We ran ωB97M-V/SMD//B3LYP-D4 on the aqueous cleavage of the Si-O bond of Si(CH2SiH3)(OH)2-OSiH3 (a cluster model of a low-k film or a silane's monolayer) by HF with H3O⁺ (3 further explicit waters, etchant at 1 mol/L, its parts already together, associative path) (remark: this method missed its lab check) and found that its electronic energy change from the isolated reactants to intermediate 3 (adduct) is -25.8 kJ mol⁻¹, its electronic energy of the fourth transition state (hydrogen transfer) relative to the isolated reactants is -22.4 kJ mol⁻¹, its E(adduct INT4) − E(separated reactants) is -37.7 kJ mol⁻¹, its electronic energy of TS5 (Si–O bond cleavage) relative to the separated reactants is -34.1 kJ mol⁻¹ and its E$_{el}$(product complex) − E$_{el}$(separated reactants) is -60.7 kJ mol⁻¹. When Si–N bond cleavage in the silicon nitride cluster model SiF$_{3}$-NHSiH$_{3}$ by HF with acetic acid in aqueous solution (3 further explicit waters, etchant at 1 mol/L, its parts already together, associative path) is calculated with ωB97M-V/SMD//B3LYP-D4 (remark: this method missed its lab check), the electronic energy change from the isolated reactants to intermediate 3 (adduct) is -136.6 kJ mol⁻¹, the electronic energy of the fourth transition state relative to the separated reactants (Si-N breaks and H transfer) is -78.5 kJ/mol and the E$_{el}$(product complex) − E$_{el}$(separated reactants) is -133.1 kJ mol⁻¹. We ran ωB97M-V/SMD//B3LYP-D4 on the cleavage of the Si–Si bond in the Si cluster model SiH$_{2}$(OH)-Si(OH)$_{3}$ by aqueous HF$_{2}$⁻ (3 further explicit waters, etchant at 1 mol/L, associative path) (remark: this method missed its lab check) and found that its electronic energy of the third intermediate relative to the separated reactants (with the bond broken and a new group on the center) is -22.5 kJ/mol, its electronic energy of the fourth transition state (hydrogen transfer) relative to the isolated reactants is -21.8 kJ mol⁻¹, its electronic energy of the fourth intermediate relative to the separated reactants (with the bond broken and a new group on the center) is -36.7 kJ/mol, its electronic energy of the fifth transition state relative to the separated reactants (2 H transfers) is -12.2 kJ/mol and its E$_{el}$(product complex) − E$_{el}$(separated reactants) is -226.1 kJ mol⁻¹. When the aqueous cleavage of the Si-N bond of Si(NH2)3-NHSiH3 (a cluster model of silicon nitride) by water (helped by acetic acid) (3 further explicit waters, etchant at 1 mol/L, associative path) is calculated with ωB97M-V/SMD//B3LYP-D4 (remark: this method missed its lab check), the electronic energy change from the isolated reactants to intermediate 3 (adduct) is -107.5 kJ mol⁻¹, the electronic energy of TS4 (Si–N bond cleavage) relative to the separated reactants is -68.2 kJ mol⁻¹ and the E$_{el}$(product complex) − E$_{el}$(separated reactants) is -176.9 kJ mol⁻¹. When H$_{2}$PO$_{4}$⁻-assisted hydrolysis of the Si–N bond in Si(NH$_{2}$)$_{3}$-NH$_{2}$ (a silicon nitride cluster model) in aqueous solution (3 further explicit waters, etchant at 1 mol/L, associative path) is calculated with ωB97M-V/SMD//B3LYP-D4 (remark: this method missed its lab check), the electronic energy change from the isolated reactants to intermediate 3 (adduct) is -61.6 kJ mol⁻¹, the E(adduct INT4) − E(separated reactants) is -66.2 kJ mol⁻¹, the electronic energy of the fourth transition state (hydrogen transfer) relative to the isolated reactants is -63.1 kJ mol⁻¹, the relative electronic energy of adduct IM5 (separated reactants as zero) is -82.1 kJ mol⁻¹, the electronic energy of the fifth transition state relative to the separated reactants (2 H transfers) is -74.8 kJ/mol and the electronic energy of the sixth intermediate relative to the separated reactants (adduct) is -132.9 kJ/mol. When the aqueous cleavage of the Si-N bond of Si(OH)3-NH2 (a cluster model of silicon nitride) by F⁻ (4 further explicit waters, etchant at 1 mol/L, associative path) is calculated with ωB97M-V/SMD//B3LYP-D4 (remark: this method missed its lab check), the electronic energy change from the isolated reactants to intermediate 3 (adduct) is -63.7 kJ mol⁻¹, the electronic energy of TS4 (Si–N bond cleavage) relative to the separated reactants is -50.3 kJ mol⁻¹ and the E$_{el}$(product complex) − E$_{el}$(separated reactants) is -84.5 kJ mol⁻¹. When the aqueous cleavage of the Ti-N bond of Ti(OH)3-NHTi(OH)3 (a cluster model of the oxidised surface of a nitride of Ti) by H2O2 (keeping its O-O bond) (3 further explicit waters, etchant at 1 mol/L, a path on which the metal first binds the new group) is calculated with ωB97M-V/SMD//B3LYP-D4 (remark: this method missed its lab check; includes the metal's uptake of water; the metal may hold too few waters; forms with a further bridge, which can be much lower, were left out), the electronic energy of the third intermediate relative to the separated reactants (with the bond whole and a new group other than water on the metal) is -146.3 kJ/mol, the electronic energy of TS4 (Ti–N bond cleavage) relative to the separated reactants is -76.1 kJ mol⁻¹ and the E$_{el}$(product complex) − E$_{el}$(separated reactants) is -129.7 kJ mol⁻¹. When Ge–Sn bond cleavage in GeF$_{3}$-SnH$_{3}$ (a cluster model of GeSn) by HF$_{2}$⁻ in aqueous solution (3 further explicit waters, etchant at 1 mol/L, associative path) is calculated with ωB97M-V/SMD//B3LYP-D4 (remark: this method missed its lab check), the electronic energy of the third intermediate relative to the separated reactants (with the bond broken and a new group on the center) is 42.5 kJ/mol, the electronic energy of the fourth transition state (hydrogen transfer) relative to the isolated reactants is 59.4 kJ mol⁻¹ and the E$_{el}$(product complex) − E$_{el}$(separated reactants) is -93.1 kJ mol⁻¹. When Si–N bond cleavage in the silicon nitride cluster model SiF$_{3}$-N(SiH$_{3}$)$_{2}$ by HF with acetic acid in aqueous solution (3 further explicit waters, etchant at 1 mol/L, its parts already together, associative path) is calculated with ωB97M-V/SMD//B3LYP-D4 (remark: this method missed its lab check), the electronic energy change from the isolated reactants to intermediate 3 (adduct) is -112.2 kJ mol⁻¹, the electronic energy of the fourth transition state (hydrogen transfer) relative to the isolated reactants is -103.2 kJ mol⁻¹, the E(adduct INT4) − E(separated reactants) is -102.8 kJ mol⁻¹, the electronic energy of TS5 (Si–N bond cleavage) relative to the separated reactants is -90.2 kJ mol⁻¹ and the E$_{el}$(product complex) − E$_{el}$(separated reactants) is -108.7 kJ mol⁻¹. We ran ωB97M-V/SMD//B3LYP-D4 on water attack facilitated by HF(aq) on the SiN_x model cluster Si(NH$_{2}$)$_{2}$F-NHSiH$_{3}$ with rupture of the Si–N bond (3 further explicit waters, etchant at 1 mol/L, associative path) (remark: this method missed its lab check) and found that its electronic energy change from the isolated reactants to intermediate 3 (adduct) is -129.9 kJ mol⁻¹, its electronic energy of the fourth transition state relative to the separated reactants (Si-O forms) is -107.2 kJ/mol, its E(adduct INT4) − E(separated reactants) is -122.3 kJ mol⁻¹, its electronic energy of the fifth transition state relative to the separated reactants (2 H transfers) is -106.3 kJ/mol, its relative electronic energy of adduct IM5 (separated reactants as zero) is -118.3 kJ mol⁻¹ and its electronic energy of the sixth transition state relative to the separated reactants (2 H transfers) is -104.0 kJ/mol. We ran ωB97M-V/SMD//B3LYP-D4 on water attack facilitated by H$_{2}$SO$_{4}$(aq) on the SiN_x model cluster Si(NH$_{2}$)$_{3}$-N(SiH$_{3}$)$_{2}$ with rupture of the Si–N bond (3 further explicit waters, etchant at 1 mol/L, its parts already together, associative path) (remark: this method missed its lab check) and found that its electronic energy change from the isolated reactants to intermediate 3 (adduct) is -127.2 kJ mol⁻¹, its electronic energy of TS4 (Si–N bond cleavage) relative to the separated reactants is -109.8 kJ mol⁻¹ and its E$_{el}$(product complex) − E$_{el}$(separated reactants) is -212.7 kJ mol⁻¹.